Simulation summary

With r2SCAN, we obtain for TbBi2O4Cl [P4/mmm] a Tb-projected ⟨ω_ph⟩ of 132 cm-1, a Bi-projected ⟨ω_ph⟩ of 115 cm-1, an O-projected ⟨ω_ph⟩ of 397 cm-1 and a Cl-projected ⟨ω_ph⟩ of 116 cm-1.
With r2SCAN+rVV10, we obtain for Nd4S3Br6 [C2/c] a Nd-projected ⟨ω_ph⟩ of 109 cm-1, a S-projected ⟨ω_ph⟩ of 240 cm-1 and a Br-projected ⟨ω_ph⟩ of 103 cm-1.
With r2SCAN, we obtain for pyrite-type copper ditelluride a Cu-projected ⟨ω_ph⟩ of 97 cm-1 and a Te-projected ⟨ω_ph⟩ of 95 cm-1.
With r2SCAN, we obtain for Ca2TaN3 [Cmc21] a Ca-projected ⟨ω_ph⟩ of 228 cm-1, a Ta-projected ⟨ω_ph⟩ of 182 cm-1 and a N-projected ⟨ω_ph⟩ of 500 cm-1.
Calculations on SrZn2 [Imma] with r2SCAN yield a Sr-projected ⟨ω_ph⟩ of 102 cm-1 and a Zn-projected ⟨ω_ph⟩ of 105 cm-1.
Calculations on Cs2CuF4 [Cmce] with r2SCAN yield a Cs-projected ⟨ω_ph⟩ of 70 cm-1, a Cu-projected ⟨ω_ph⟩ of 208 cm-1 and a F-projected ⟨ω_ph⟩ of 240 cm-1.
Calculations on Sr3ScRhO6 [R-3c] with r2SCAN yield a Sr-projected ⟨ω_ph⟩ of 148 cm-1, a Sc-projected ⟨ω_ph⟩ of 297 cm-1, a Rh-projected ⟨ω_ph⟩ of 258 cm-1 and an O-projected ⟨ω_ph⟩ of 398 cm-1.
With r2SCAN, we obtain for LuYO2(O2) [Cm] a Lu-projected ⟨ω_ph⟩ of 141 cm-1, an Y-projected ⟨ω_ph⟩ of 205 cm-1 and an O-projected ⟨ω_ph⟩ of 429 cm-1.
Calculations on cesium tetrafluoroarsenate(III) [P21] with r2SCAN yield a Cs-projected ⟨ω_ph⟩ of 57 cm-1, an As-projected ⟨ω_ph⟩ of 221 cm-1 and a F-projected ⟨ω_ph⟩ of 263 cm-1.
Calculations on indium monotelluride [R3m] with r2SCAN+rVV10 yield an In-projected ⟨ω_ph⟩ of 112 cm-1 and a Te-projected ⟨ω_ph⟩ of 102 cm-1.
Calculations on CrW2Te2Se4 [Pc] with r2SCAN+rVV10 yield an arithmetic mean of the phonon frequencies of 171 cm-1, a Debye temperature θ_D from the average phonon frequency of 328 K, a largest gap in the vibrational density of states (VDOS) of 23 cm-1, a zero-point energy of 31.8 meV atom⁻¹ and a specific heat capacity at constant volume c_V (T = 298 K) of 0.212 J/g·K.
With r2SCAN, we obtain for palmierite-type strontium phosphate a Sr-projected ⟨ω_ph⟩ of 131 cm-1, a P-projected ⟨ω_ph⟩ of 644 cm-1 and an O-projected ⟨ω_ph⟩ of 484 cm-1.
Calculations on V3S [I-42m] with r2SCAN yield a V-projected ⟨ω_ph⟩ of 237 cm-1 and a S-projected ⟨ω_ph⟩ of 328 cm-1.
Calculations on BeCdSi2As4 [I-4] with r2SCAN yield a Be-projected ⟨ω_ph⟩ of 422 cm-1, a Cd-projected ⟨ω_ph⟩ of 115 cm-1, a Si-projected ⟨ω_ph⟩ of 337 cm-1 and an As-projected ⟨ω_ph⟩ of 180 cm-1.
With r2SCAN, we obtain for Sr2YPtO6 [P21/c] a Sr-projected ⟨ω_ph⟩ of 119 cm-1, an Y-projected ⟨ω_ph⟩ of 200 cm-1, a Pt-projected ⟨ω_ph⟩ of 206 cm-1 and an O-projected ⟨ω_ph⟩ of 388 cm-1.
With r2SCAN, we obtain for Sc4AsTe3 [Cmmm] a Sc-projected ⟨ω_ph⟩ of 170 cm-1, an As-projected ⟨ω_ph⟩ of 170 cm-1 and a Te-projected ⟨ω_ph⟩ of 109 cm-1.